Computed values

amorphous SiO2 with 4.1 OH per 100 Å² of surface, MoO2Cl2 adsorbed on a full inhibitor layer of (dimethylamino)dimethyl(3,3,3-trifluoropropyl)silane (bound by SiMe2(C2H4CF3)(NMe2) + H* → SiC5H10F3* + C2H7N; 2.1 per nm²), less one molecule per cell,, lateral cell area: 1.45 nm² / r²SCAN+rVV10 (remark: one patch of a glass that a learned potential made; the slab has a lower form) / shortest distance from the molecule's O to the surface's H: 1.87 Å / shortest distance from the molecule's Mo to the surface's O: 2.54 Å / height of the precursor's Mo above the undisturbed layer's top heavy atom: -3.0 Å / net Bader charge of the adsorbed molecule: -0.02 e
clean Cu(100), reaction Hf(NMe2)4 → Hf(NMe2)3* + NMe2* (Hf(NMe2)4 = tetrakis(dimethylamido)hafnium) at a full inhibitor layer of butanethiol (bound by BuSH → C4H9S* + ½ H2; 5.9 per nm²), less one molecule per cell,, supercell area 1.01 nm², p_gas = 10 Pa / transition-state theory on optB88-vdW//r²SCAN+rVV10 (remark: not checked against measurements; a surface atom is drawn up, over an unknown barrier; from a constrained structure, not a true saddle; its electronic state is in doubt; the final products' energy is unknown; the reference layer relaxed to a lower form; with estimated vibrations) / log10 of the net rate per site in s⁻¹, ignoring competing reactions (150 °C): -43.2 / log10 of the net rate per site in s⁻¹, ignoring competing reactions (250 °C): -36.0 / log10 of the net rate per site in s⁻¹, ignoring competing reactions (350 °C): -31.0
clean Ru(10-10), reaction MoCl5 → MoCl4* + Cl*, lateral cell area: 0.92 nm² / optB88-vdW//r²SCAN+rVV10 (remark: r2SCAN+rVV10 missed its lab check on barriers; its electronic state is in doubt; r2SCAN+rVV10's magnetism here may be an artefact) / activation barrier (from the adsorbed state): 0.21 eV / transition-state energy (relative to the separated reactants): -6.58 eV
bare TiN(100), reaction Ru(tmm)(CO)3 → Ru(tmm)(CO)2* + CO* (Ru(tmm)(CO)3 = tricarbonyl(trimethylenemethane)ruthenium) at a full inhibitor layer of 1,3-dimethylimidazol-2-ylidene (bound by IMe → C5H7N2* + ½ H2; 3.4 per nm²), 1.78 nm² cell, gas at 10 Pa / transition-state theory on rev-vdW-DF2//r²SCAN+rVV10 (remark: not checked against measurements; an unconfirmed saddle; its electronic state is in doubt; with estimated vibrations) / Arrhenius activation energy of the reaction from the adsorbed state (250 °C): 1.19 eV / log10 of the rate constant of the reaction from the adsorbed state in s⁻¹ (250 °C): -0.2 / log10 of the forward rate per site in s⁻¹, ignoring the reverse reaction (250 °C): -8.9
clean W(110), reaction [C4H9S]* + MoO2Br2 → Br* + [C4H9S]MoO2Br* at a full inhibitor layer of butanethiol (bound by BuSH → C4H9S* + ½ H2; 6.1 per nm²), less one molecule per cell,, lateral cell area: 1.48 nm² / optB88-vdW//r²SCAN+rVV10 (remark: not checked against measurements; the reference layer relaxed to a lower form; the top may be a constrained point on the way into the layer) / transition-state energy (relative to the separated reactants): -0.40 eV
bare Mo(110), reaction 2 SiC4H11O3* → Si2C4H13O6* + C4H9* at a full inhibitor layer of butyltrihydroxysilane (bound by Si(nBu)(OH)3 → SiC4H11O3* + ½ H2; 5.2 per nm²), 1.54 nm² cell / optB88-vdW//r²SCAN+rVV10 (remark: r2SCAN+rVV10 missed its lab check on layers' densities and losses; the products may lie far above their lowest places) / reaction energy (to the adsorbed products): 2.13 eV
amorphous HfO2 with 6.7 OH per 100 Å² of surface, reaction MoOCl4 → MoOCl3* + Cl*, supercell area 1.19 nm², p_gas = 10 Pa / transition-state theory on HSE06-D3(BJ)//r²SCAN+rVV10 (remark: r2SCAN+rVV10 missed its lab check on sticking probabilities; a lower path may exist; a proton moves first, over the path's highest saddle; includes a rearrangement of the surface; one patch of a glass that a learned potential made; other bonds change too) / Arrhenius activation energy of the reaction from the adsorbed state (250 °C): 0.23 eV / log10 of the rate constant of the reaction from the adsorbed state in s⁻¹ (250 °C): 9.8
bare W2N(001) with the tetragonal β-Mo2N structure, tetrakis(dimethylamido)hafnium adsorbed, supercell area 1.46 nm², p_gas = 10 Pa / transition-state theory on optB88-vdW//r²SCAN+rVV10 (remark: not checked against measurements; its electronic state is in doubt; the slab has a lower form) / log10 of the equilibrium fractional coverage by the intact molecule, ignoring reactions (250 °C): 0.0
amorphous Si3N4 film surface with NH2 and NH site densities of 4.3 and 4.3 nm⁻², respectively, tricarbonyl(trimethylenemethane)ruthenium adsorbed on a full inhibitor layer of phenol (bound by phenol → C6H5O* + H*; 1.7 per nm²), less one molecule per cell,, supercell area 1.16 nm², p_gas = 10 Pa / transition-state theory on r²SCAN+rVV10 (remark: not checked against measurements; one patch of a glass that a learned potential made; the slab has a lower form; with estimated vibrations) / log10 of the equilibrium fractional coverage by the intact molecule, ignoring reactions (250 °C): -7.3
a-MoO3 with 4.1 OH/nm² (Mo native oxide model), reaction C6H6N* + H2 → aniline + H* at a full inhibitor layer of aniline (bound by aniline + OH* → C6H6N* + H2O; 2.7 per nm²), lateral cell area: 1.46 nm² / rev-vdW-DF2//r²SCAN+rVV10 (remark: r2SCAN+rVV10 missed its lab check on layers' densities and losses; a lower path may exist; a structure isn't fully relaxed; one patch of a glass that a learned potential made) / activation barrier (from the adsorbed state): 1.85 eV / transition-state energy (relative to the separated reactants): 1.78 eV
hydroxylated monoclinic ZrO2(-111), with 4.5 bridging OH per nm², reaction MoCl5 → MoCl4* + Cl* at a full inhibitor layer of butanal (bound by butanal + H* → C4H9O*; 3.0 per nm²), less one molecule per cell,, 1.33 nm² cell, gas at 10 Pa / transition-state theory on optB88-vdW//r²SCAN+rVV10 (remark: not checked against measurements; an unconfirmed saddle; in the adsorbed product the ligand only bridges to the surface; other bonds change too; the true top may be higher; with estimated vibrations) / log10 of the reverse rate constant in s⁻¹ (400 °C): 8.6
NH2- and H-passivated Si(100)-(2×1) with one of each on every dimer and the NH2 groups lined up on a single side of the row, reaction [C4H9S]* + HfCl4 → Cl* + [C4H9S]HfCl3 at a full inhibitor layer of butanethiol (bound by BuSH + NH2* → C4H9S* + NH3; 3.4 per nm²), less one molecule per cell,, lateral cell area: 1.18 nm² / rev-vdW-DF2//r²SCAN+rVV10 (remark: not checked against measurements) / reaction energy (from the separated reactants to the adsorbed products): -0.60 eV